Simulation summary

- orthorhombic Rb₂VCl₃F (Immm), +1.6% [001] uniaxial strain: HSE06 (remark: not the ground state; without LO-TO splitting) top zone-centre optical mode 347 1/cm